Computed values

Compound  System  Functional  Remark  Initial-state O 1s binding-energy shift (relative to its element's mean in the defect-free film) [eV]  Initial-state O 1s binding-energy shift (relative to the same atom without the defect) [eV]
non-crystalline InGaZnO4  O atom (bonded to 1 In, 1 Ga and 2 Zn; 3.02 Å from the defect) at an O vacancy holding one H (charge -1; as H on metal; the missing O was bonded to 1 In and 3 Ga; nearest metals Ga at 2.0 Å, Ga at 2.2 Å, Ga at 2.5 Å, In at 2.5 Å and In at 2.9 Å)  r2SCAN  not checked against measurements; a learned potential made the glass; metals trap two of the electrons, and in HSE06 such forms are almost never as stable as charge +1; without the cell's charged background, about 0.2 eV higher per unit of positive charge; with the core hole its sign may differ  -0.18  0.07